DFT results

ordered CdSnSb₀.₅As₁.₅(110) surface (space group C2, monoclinic) by r²SCAN+rVV10 => surface energy 0.7 J/m²
Al₅Gd₃O₁₂ garnet(100) surface by r2SCAN => surface energy 1.7 J/m²
RhScTe(0001) surface (space group P6₃mc, hexagonal) by r2SCAN (remark: may be polar) => surface energy 1.1 J/m²
Ni2ZnAl (space group Fm-3m), (331) surface, no spin by r2SCAN => surface energy 1.9 J/m²
SnNbO4 (space group Cm), (401) surface by r2SCAN => surface energy 0.7 J/m²
L12 AgCu₃(110) surface by r2SCAN => surface energy 1.5 J/m²
NbCu₂AgTe₄(001) surface (space group P4̄2m, tetragonal) by r2SCAN (remark: may be polar) => surface energy 0.5 J/m²
Ta₇ThLa₇SiO₃₂(321) surface (space group P1, triclinic) by r2SCAN => surface energy 1.1 J/m²
Ga₉Pt₂Tm₃(031) surface (space group Immm, orthorhombic) by r2SCAN => surface energy 1.2 J/m²
Hf₂AlCuN₄(101̄1) surface (space group P3m1, trigonal) by r2SCAN (remark: may be polar) => surface energy 1.9 J/m²
Bi2Se2S (space group R-3m), (0001) surface by r²SCAN+rVV10 => surface energy 0.1 J/m²
Al₁₃Cu₂Ni₁₂Ge₂(130) surface (space group P4/m, tetragonal), without spin polarization by r2SCAN => surface energy 1.5 J/m²
Pt₄Co₅Mn(110) surface (space group C2, monoclinic) by r2SCAN => surface energy 2.0 J/m²
Ba3SbBO3 (space group P63/mmc), (10-12) surface by r2SCAN => surface energy 0.7 J/m²
As₁₅Te₂S₁₆Br₁₅(102) surface (space group P1, triclinic) by r²SCAN+rVV10 (remark: may be polar) => surface energy 0.2 J/m²
AlGaMo(111) surface (space group Cmcm, orthorhombic) by r2SCAN => surface energy 2.2 J/m²
Bi2O2(SO4) (space group C2/c), (310) surface by r2SCAN => surface energy 0.5 J/m²
Zn8Be8Ge16PN31 (space group P1), (01-1) surface by r2SCAN => surface energy 1.9 J/m²
Gd₃NTe₃(110) surface (space group P2₁/c, monoclinic) by r²SCAN+rVV10 => surface energy 0.8 J/m²
Re₂W₃Ta₂Sc₂(001) surface (space group I4/mmm, tetragonal) by r²SCAN+rVV10 => surface energy 1.0 J/m²
AlOs₂Fe₂Ti₂Sb(103) surface (space group P4̄m2, tetragonal), without spin polarization by r2SCAN (remark: may be polar) => surface energy 2.8 J/m²
ordered TlIn₀.₅Al₀.₅P₂(100) surface (space group I4̄, tetragonal) by r²SCAN+rVV10 => surface energy 0.7 J/m²
YLiTe₂(101̄4) surface (space group R3̄m, rhombohedral) by r2SCAN => surface energy 0.3 J/m²
SnLa₂O(150) surface (space group Cmcm, orthorhombic) by r2SCAN => surface energy 0.8 J/m²
IrSc₅Bi₆Te₆O₃₆(101̄1) surface (space group P321, trigonal) by r2SCAN (remark: may be polar) => surface energy 1.0 J/m²
NiZrSb(112) surface (space group Pnma, orthorhombic), without spin polarization by r2SCAN => surface energy 1.3 J/m²
In₅Cu₃Sb₂S₆(110) surface (space group I4̄3m, cubic) by r2SCAN => surface energy 0.4 J/m²
HfSc₅Se₈(101) surface (space group Immm, orthorhombic) by r2SCAN => surface energy 0.5 J/m²
ZrTi2O6 (space group P1), (113) surface by r2SCAN => surface energy 1.2 J/m²
AlB₂P₃(010) surface (space group Cc, monoclinic) by r2SCAN => surface energy 1.4 J/m²
Pa₂GeO₆(001) surface (space group P1̄, triclinic) by r²SCAN+rVV10 => surface energy 0.3 J/m²
Pd₂Zr(110) surface (space group I4/mmm, tetragonal) by r2SCAN => surface energy 1.5 J/m²